Calculations on ZnIr2Se4 in Fd-3m with r2SCAN meta-GGA yield a strongest infrared line of 166 cm-1, a strongest infrared line's intensity of 68.4 km/mol, a total infrared intensity of 217 km/mol and a highest polar longitudinal frequency of 251 cm-1.
Calculations on GeSbTe in Pnna with r2SCAN+rVV10 and r2SCAN yield a strongest infrared line of 204 cm-1, a strongest infrared line's intensity of 40.7 km/mol, a total infrared intensity of 159 km/mol and a highest polar longitudinal frequency of 263 cm-1.